Simulation summary

formula  space group  system  theory  remark  result
ordered AlP₀.₅As₀.₅  R3̄m  biaxial ε_∥ = +1%, (0001) plane  r²SCAN  -  electronic DOS in a window of about ±0.2 eV centered on the Fermi energy 0.315 states/eV per atom; average Fermi velocity 6.678 10⁵ m/s
VInSr₂O₆  P4/mmm  same cell size and shape as Ba₂InVO₆  GGA-PBEsol  -  electronic DOS in a window of about ±0.2 eV centered on the Fermi energy 0.087 states/eV per atom
In₃PdNi₂  Cmmm  pressure: 3 GPa  r²SCAN  -  electronic DOS in a window of about ±0.2 eV centered on the Fermi energy 0.456 states/eV per atom
Cu₂In  P3̄m1  same cell size and shape as AgCu₂  GGA-PBEsol  -  electronic DOS in a window of about ±0.2 eV centered on the Fermi energy 0.295 states/eV per atom
Al₂Ca  P6/mmm  relaxed from P3̄m1  vdW-DF-cx  -  electronic DOS in a window of about ±0.2 eV centered on the Fermi energy 0.428 states/eV per atom; ΔE relative to P6/mmm -2.20 meV per atom
α-WP₂  -  biaxially strained by +1% in the (010) plane, cell otherwise fixed  GGA-PBEsol  -  electronic DOS in a window of about ±0.2 eV centered on the Fermi energy 0.283 states/eV per atom; energy difference ΔE with respect to the unstrained lattice 4.987 meV per atom; average in-plane normal stress (+ tensile, − compressive) 5.420 GPa
VTiGe₂Si₂  F222  -0.8% [100] uniaxial strain  GGA-PBE  -  electronic DOS in a window of about ±0.2 eV centered on the Fermi energy 0.364 states/eV per atom; energy difference ΔE with respect to the unstrained lattice 0.790 meV per atom; uniaxial normal stress (compression negative) -2.213 GPa
As  Pm-3m  -  GGA-PBEsol  doubtful  electronic DOS in a window of about ±0.2 eV centered on the Fermi energy 0.402 states/eV per atom
zinc-blende BiGa  F4̄3m  -  GGA-PBEsol  -  electronic DOS in a window of about ±0.2 eV centered on the Fermi energy 0.106 states/eV per atom; G_H 20.95 GPa; isotropic Young's modulus in the Voigt–Reuss–Hill (VRH) scheme 53.85 GPa; elastic stiffness constant C11 60.71 GPa; elastic stiffness constant C12 32.31 GPa; elastic stiffness constant C44 27.19 GPa
Sn2C5Si  P3m1  -  rSCAN  -  electronic DOS in a window of about ±0.2 eV centered on the Fermi energy 0.221 states/eV per atom
TaGaSe₄  P2/m  +3% [001] uniaxial strain  r²SCAN  -  electronic DOS in a window of about ±0.2 eV centered on the Fermi energy 0.253 states/eV per atom
zinc-blende TaN  F4̄3m  -  optB88-vdW  -  electronic DOS in a window of about ±0.2 eV centered on the Fermi energy 0.628 states/eV per atom; average Fermi velocity 3.954 10⁵ m/s
ZnCoPb₂O₄  P4/mmm  -  GGA-PBEsol  -  electronic DOS in a window of about ±0.2 eV centered on the Fermi energy 0.491 states/eV per atom; near-E_F spin polarization -69.93 %; maximum local spin moment 1.756 Bohr magnetons
ScMg₄Ca  F4̄3m  same cell size and shape as CaMg₄Y  PBE+U  -  electronic DOS in a window of about ±0.2 eV centered on the Fermi energy 0.881 states/eV per atom
NiPdPtFe  Pmmm  biaxial ε_∥ = -1.5%, (010) plane  GGA-PBE  -  electronic DOS in a window of about ±0.2 eV centered on the Fermi energy 0.794 states/eV per atom; average Fermi velocity 3.371 10⁵ m/s; near-E_F spin polarization -52.78 %; maximum local spin moment 3.115 Bohr magnetons
theta-Ni₂Si  P6₃/mmc  pressure: 10 GPa  GGA-PBEsol  -  electronic DOS in a window of about ±0.2 eV centered on the Fermi energy 0.539 states/eV per atom